Computed values

With DFT-r2SCAN, we obtain for the V_Ga-O_N associate in GaN (N↑ − N↓ equivalent to 2 μB at q = 0 and 1 μB at q = -1) (remark: the spin is unsure; such values missed their lab check) an emission width at 0 K (electron capture at charge 0) of 0.32 eV and an emission width at 0 K (hole capture at charge -1) of 0.33 eV. Calculations on N2O adsorbed on Rh(111) precovered with 1.9 (MeCp) per nm² (1.57 nm² cell) with optB88-vdW//rev-vdW-DF2 (remark: the same calculation in rev-vdW-DF2 missed its lab check on clean surfaces) yield an adsorption energy (negative if bound) of -0.92 eV. With HSE06-D3(BJ)//r2SCAN+rVV10 with a CCSD(T) cluster correction, we obtain for the reaction O-H* + SiH3Cl → O-SiH3* + HCl (first ligand exchange) on non-crystalline SiO2 bearing 4.1 surface OH groups per nm² (periodic cell with a 1.45 nm² cross section) (remark: not checked against measurements; one patch of a glass that a learned potential made) an adsorption energy before reaction (negative if bound) of -0.63 eV, a reaction energy (from the separated reactants to the separated products) of -0.23 eV, a reaction energy (from the separated reactants to the adsorbed products, before desorption) of -0.63 eV and a desorption energy of the gaseous product of 0.40 eV. Calculations on migration of the Ar interstitial in Ti2N in P4_2/mnm, tetragonal with RPBE on rescaled r2SCAN geometries (remark: not checked against measurements; in at least one functional the barrier is too small to resolve) yield a migration barrier for diffusion along [001] (without zero-point energy) of 0.00 eV and a migration barrier for diffusion along [001] (with zero-point energy from r2SCAN) of -0.01 eV. With RPBE//rev-vdW-DF2, we obtain for the reaction Cu(acac)2(g) + H2(g) → Cu(s) + 2 Hacac(g) (Hacac: acetylacetone (enol), acac: acetylacetonate) (remark: this method missed its lab check, putting depositions too far uphill) an electronic reaction energy of -1.18 eV, a reaction free energy with each gas at 1 bar (200 °C) of -1.22 eV, a reaction free energy with each gas at 1 bar (300 °C) of -1.26 eV and a reaction free energy with each gas at 1 bar (400 °C) of -1.28 eV. Calculations on the transition state of the gas-phase protolysis Si(OCH3)(OH)3 + H2O → Si(OH)4 + CH3OH (singlet path) with ωB97X-D3(BJ) yield a Si-O distance (breaking bond) of 1.80 Å, a Si-O Mayer bond order (breaking bond) of 0.74, a H-O distance (breaking bond) of 1.32 Å, a H-O Mayer bond order (breaking bond) of 0.37, a Si-O distance (forming bond) of 1.89 Å and a Si-O Mayer bond order (forming bond) of 0.80. With r2SCAN+rVV10//rev-vdW-DF2, we obtain for the reaction Mo(PhEt)2* → Mo(cyclo[C(CHCH3)CHCHCHCHCH])(PhEt)* + H* on Mo(110) precovered with 4.6 H per nm² (1.75 nm² cell, PhEt: ethylbenzene) (remark: the same calculation in rev-vdW-DF2 missed its lab check on clean surfaces' barriers) an activation barrier from the adsorbed reactant of 0.39 eV. With ωB97M-V/C-PCM//B3LYP-D4, we obtain for the aqueous scission of the germanium–oxygen bond in Ge(SiH3)3-OH (a molecular model for SiGe) by HF in the presence of H3O⁺ (associative mechanism, 3 additional explicit waters, preformed etchant complex at 1 mol/L) (remark: this method missed its lab check; rough, as its top isn't a saddle) a Gibbs energy barrier at 25 °C (largest rise from the reactants or any minimum reached first) of 29.7 kJ/mol and a log10 of the Eyring rate per bond in s⁻¹ (25 °C, 1 mol/L of preassociated etchant) of 7.6. With PBEsol on HSE06 geometries, we obtain for the O_C-C_Si associate in 4H-SiC in P6_3mc, hexagonal (4H polytype, charge +1, spin 1/2, on the hexagonal site of C and the quasi-cubic site of Si, about Cs symmetry, nucleus: Si with 4 C at 1.88 to 1.91 Å, 2.68 Å from the atom with the most spin) a net spin on the atom (in its Voronoi cell) of 0.037 electrons. Calculations on C on O's site next to Zr on Al's site in α-Al2O3 in R-3c (charge 0, spin 1/2, about C1 symmetry, nucleus: O with 3 Al at 1.84 to 1.98 Å and 1 Zr at 2.08 Å, 4.05 Å from the atom with the most spin) with DD-PBE0 on HSE06 geometries yield an isotropic ¹⁷O hyperfine coupling a of -17.4 MHz, an axial ¹⁷O hyperfine coupling b (A∥ = a + 2b) of -4.61 MHz, a quadrupole coupling eQVzz/h of ¹⁷O of 2.36 MHz and a net spin on the atom (in its Voronoi cell) of 0.024 electrons. Calculations on La on Hf's site next to interstitial H in monoclinic HfO2 in P21/c (in its lowest form at each charge) with DFT-HSE06 (remark: the supercell may bias an open shell's anisotropy; not checked against measurements) yield a transition level above the valence band top at a hydrostatic volume change of -1.5% (+1/0) of 0.521 eV, a transition level above the valence band top at a hydrostatic volume change of +1.5% (+1/0) of 0.515 eV, a transition level above the valence band top at -2% biaxial strain in the (001) plane (+1/0) of 0.655 eV, a transition level above the valence band top at +2% biaxial strain in the (001) plane (+1/0) of 0.417 eV, a transition level above the valence band top at -1% strain under uniaxial stress along [100] (+1/0) of 0.582 eV and a transition level above the valence band top at +1% strain under uniaxial stress along [100] (+1/0) of 0.439 eV. Calculations on the V_O-Si_La associate in hexagonal La2O3 in P-3m1, trigonal (charge +3, at a 4-fold site of O, 6-fold site of O and a 4-fold site of O, C1 symmetry, local vibrational mode: the highest of 4) with RPBE at r2SCAN's lattice (remark: its lab check passed, but had no case like this) yield a harmonic wavenumber of 821 cm-1.